Computed values

RuCl(CO)2* → Ru(CO)2* + Cl* on Ru(0001) / RPBE//rev-vdW-DF2 / forward activation barrier from the adsorbed reactant: 0.09 eV
CH2NH2* → CHNH2* + H* on Mo(321) / optB88-vdW//rev-vdW-DF2 (remark: the same calculation in rev-vdW-DF2 missed its lab check) / forward activation barrier from the adsorbed reactant: 0.89 eV
dissociation of adsorbed Rh(CH3C(O)CHC(CH2)O) into Rh* and CH3C(O)CHC(CH2)O* on Rh(211) / rev-vdW-DF2 (remark: this method missed its lab check; the barrier may be far too high, as the path may not begin at the reactant's lowest pose) / forward activation barrier from the adsorbed reactant: 1.07 eV